PbZnS2 [P3m1] by DFT (LDA) => formation energy -0.58 eV/atom
orthorhombic AuCuTe [#63] by DFT-PBE => formation energy 0.05 eV/atom
YIn4N5 [I4/m] by PET-OMAD-S (machine-learned potential) => formation energy -0.26 eV/atom
rhombohedral WSeTe [#160] by PBE+D3(BJ) => formation energy -0.29 eV/atom
monoclinic SnTiSi2O8 [#6] by DFT-PBEsol => formation energy -2.54 eV/atom
monoclinic AlGaIn2As4 [#8] by revTPSS (remark: doubtful: it includes the strain energy of another functional's geometry) => formation energy -0.25 eV/atom
orthorhombic TaY3O7 [#67] by DFT-PBEsol => formation energy -3.29 eV/atom
trigonal Bi3Al2In [#156] by DFT-PBEsol => formation energy 0.10 eV/atom